According to transition-state theory on r²SCAN+rVV10, tetrakis(dimethylamido)hafnium adsorbed on OH-terminated a-MoO<sub>3</sub> (4.1 OH/nm²) as a model for molybdenum native oxide (simulation cell cross-section 1.46 nm²) (remark: not checked against measurements; an electron probably moves on adsorption; one patch of a glass that a learned potential made) has an Arrhenius activation energy for molecular desorption (250 °C) of 2.07 eV, a log10 of the frequency factor for molecular desorption in s⁻¹ at 250 °C of 20.4, a decadic logarithm of the molecular desorption rate constant in s⁻¹ at 150 °C of -4.3, a decadic logarithm of the molecular desorption rate constant in s⁻¹ at 250 °C of 0.5, a decadic logarithm of the molecular desorption rate constant in s⁻¹ at 350 °C of 3.7 and a decadic logarithm of the molecular desorption rate constant in s⁻¹ at 450 °C of 5.9. At the transition-state theory on optB88-vdW//r²SCAN+rVV10 level, MoCl5 adsorbed on a full inhibitor layer of butylamine (bound by BuNH2 → C4H10N* + ½ H2; 6.1 per nm²), less one molecule per cell, on clean W(110) (simulation cell cross-section 1.48 nm²) (remark: not checked against measurements; it binds more strongly between the inhibitors; the adsorbed precursor is ionized, so this holds only at about one per cell; with estimated vibrations) shows an Arrhenius activation energy for molecular desorption (400 °C) of 1.60 eV, a decadic logarithm of the molecular desorption rate constant in s⁻¹ at 250 °C of 1.4, a decadic logarithm of the molecular desorption rate constant in s⁻¹ at 400 °C of 4.9 and a decadic logarithm of the molecular desorption rate constant in s⁻¹ at 550 °C of 7.1. At the transition-state theory on r²SCAN+rVV10 level, tricarbonyl(trimethylenemethane)ruthenium adsorbed on a full inhibitor layer of pivalic acid (bound by tBuCOOH → C5H9O2* + ½ H2; 3.8 per nm²) on clean Ru(0001) (simulation cell cross-section 1.57 nm²) (remark: not checked against measurements; with estimated vibrations) shows an Arrhenius activation energy for molecular desorption (250 °C) of 0.51 eV, a log10 of the frequency factor for molecular desorption in s⁻¹ at 250 °C of 17.6, a decadic logarithm of the molecular desorption rate constant in s⁻¹ at 150 °C of 11.5 and a decadic logarithm of the molecular desorption rate constant in s⁻¹ at 250 °C of 12.7. At the transition-state theory on HSE06-D3(BJ)//r²SCAN+rVV10 level, MoCl5 adsorbed on a full inhibitor layer of 1,2,4-triazole (bound by triazole + NH2* → C2H2N3* + NH3; 3.4 per nm²), less one molecule per cell, on a-Si<sub>3</sub>N<sub>4</sub> with 4.3 NH<sub>2</sub>/nm² and 4.3 NH/nm² (simulation cell cross-section 1.16 nm²) (remark: not checked against measurements; one patch of a glass that a learned potential made; the slab has a lower form; with estimated vibrations) shows an Arrhenius activation energy for molecular desorption (400 °C) of 1.67 eV, a decadic logarithm of the molecular desorption rate constant in s⁻¹ at 250 °C of 2.1, a decadic logarithm of the molecular desorption rate constant in s⁻¹ at 400 °C of 5.7 and a decadic logarithm of the molecular desorption rate constant in s⁻¹ at 550 °C of 7.9. At the transition-state theory on optB88-vdW//r²SCAN+rVV10 level, HfCl4 adsorbed on methylated a-SiO<sub>2</sub> representing SiOCH, with surface densities of 2.8 nm⁻² for Si-CH<sub>3</sub> and 1.4 nm⁻² for OH (simulation cell cross-section 1.45 nm²) (remark: not checked against measurements; one patch of a glass that a learned potential made; the slab may have a lower form) shows an Arrhenius activation energy for molecular desorption (250 °C) of 0.92 eV, a decadic logarithm of the molecular desorption rate constant in s⁻¹ at 150 °C of 5.8, a decadic logarithm of the molecular desorption rate constant in s⁻¹ at 250 °C of 7.9, a decadic logarithm of the molecular desorption rate constant in s⁻¹ at 350 °C of 9.3 and a decadic logarithm of the molecular desorption rate constant in s⁻¹ at 450 °C of 10.3. According to transition-state theory on optB88-vdW//r²SCAN+rVV10, isopropoxodimethylaluminium adsorbed on a full inhibitor layer of acetylacetone (enol) (bound by Hacac → C5H7O2* + ½ H2; 2.7 per nm²) on bare Cu(111) (1.48 nm² cell) (remark: not checked against measurements; the inhibitors move aside, over an unknown barrier; with estimated vibrations) has an Arrhenius activation energy for molecular desorption (250 °C) of 1.48 eV, a decadic logarithm of the molecular desorption rate constant in s⁻¹ at 150 °C of 0.9, a decadic logarithm of the molecular desorption rate constant in s⁻¹ at 250 °C of 4.3 and a decadic logarithm of the molecular desorption rate constant in s⁻¹ at 350 °C of 6.6. According to transition-state theory on ωB97M-V//r²SCAN+rVV10, tricarbonyl(cycloheptatriene)molybdenum adsorbed on a full inhibitor layer of acetylacetone (enol) (bound by Hacac + OH* → C5H7O2* + H2O; 3.6 per nm²), less one molecule per cell, on amorphous Al<sub>2</sub>O<sub>3</sub> with 7.2×10¹⁴ OH/cm² (simulation cell cross-section 1.11 nm²) (remark: not checked against measurements; one patch of a glass that a learned potential made; the slab has a lower form; with estimated vibrations) has an Arrhenius activation energy for molecular desorption (250 °C) of 0.69 eV, a decadic logarithm of the molecular desorption rate constant in s⁻¹ at 150 °C of 9.7, a decadic logarithm of the molecular desorption rate constant in s⁻¹ at 250 °C of 11.3 and a decadic logarithm of the molecular desorption rate constant in s⁻¹ at 350 °C of 12.3. According to transition-state theory on rev-vdW-DF2//r²SCAN+rVV10, pyrrole adsorbed on clean TiN(100) (simulation cell cross-section 1.16 nm²) (remark: not checked against measurements) has an Arrhenius activation energy for molecular desorption (250 °C) of 0.56 eV, a decadic logarithm of the molecular desorption rate constant in s⁻¹ at 150 °C of 9.4, a decadic logarithm of the molecular desorption rate constant in s⁻¹ at 250 °C of 10.7, a decadic logarithm of the molecular desorption rate constant in s⁻¹ at 350 °C of 11.6 and a decadic logarithm of the molecular desorption rate constant in s⁻¹ at 450 °C of 12.2. According to transition-state theory on optB88-vdW//r²SCAN+rVV10, Mo(CO)6 adsorbed on a full inhibitor layer of pyridine (bound by pyridine → C5H4N* + ½ H2; 4.6 per nm²), less one molecule per cell, on clean Mo(110) (simulation cell cross-section 1.54 nm²) (remark: not checked against measurements; it binds more strongly between the inhibitors; with estimated vibrations) has an Arrhenius activation energy for molecular desorption (250 °C) of 0.46 eV, a decadic logarithm of the molecular desorption rate constant in s⁻¹ at 150 °C of 10.9, a decadic logarithm of the molecular desorption rate constant in s⁻¹ at 250 °C of 12.0 and a decadic logarithm of the molecular desorption rate constant in s⁻¹ at 350 °C of 12.7. According to transition-state theory on r²SCAN+rVV10, (cyclopentadienyl)tris(dimethylamido)hafnium adsorbed on a full inhibitor layer of (dimethylamino)trimethylsilane (bound by SiMe3(NMe2) + H* → SiC3H9* + C2H7N; 2.5 per nm²), less one molecule per cell, on amorphous HfO<sub>2</sub> with 6.7×10¹⁴ OH/cm² (simulation cell cross-section 1.19 nm²) (remark: not checked against measurements; one patch of a glass that a learned potential made; with estimated vibrations) has an Arrhenius activation energy for molecular desorption (250 °C) of 1.02 eV, a log10 of the frequency factor for molecular desorption in s⁻¹ at 250 °C of 19.1, a decadic logarithm of the molecular desorption rate constant in s⁻¹ at 150 °C of 6.9, a decadic logarithm of the molecular desorption rate constant in s⁻¹ at 250 °C of 9.3 and a decadic logarithm of the molecular desorption rate constant in s⁻¹ at 350 °C of 10.8.